Computed values

Q: What does GGA-PBEsol give for ordered Cd0.875Hg0.125S (Cm, #8) ((010)-plane biaxial strain: +1%)?
A: The calculated direct gap E_g,dir is 0.775 eV.